Simulation summary

α-cristobalite SiO2(101) with 4.9 NH2 per nm², reaction N-H* + GaMe3 → N-GaMe2* + CH4 (first ligand exchange), 1.63 nm² cell
functional: r2SCAN+rVV10
remark: the surface is metastable, as it has a lower form; charges from the smooth valence density
net Bader charge of the reacting N at the TS: -1.75 e
net Bader charge of the reacting H at the TS: 0.37 e
net Bader charge of the reacting Ga at the TS: 1.37 e
net Bader charge of the reacting C at the TS: -0.39 e

otherwise H-covered InN(0001), reaction GaCl(g) + NH2* → NH(GaHCl)* (insertion in a surface bond) at a surface In atom, H on three top atoms in four, a neighbouring In bears H, 1.30 nm² cell
functional: r2SCAN+rVV10
remark: other bonds change too; the surface rearranged as it relaxed
Bader charge on the reacting N atom in the transition state: -1.29 e
Bader charge on the reacting H atom in the transition state: -0.01 e
Bader charge on the reacting Ga atom in the transition state: 1.00 e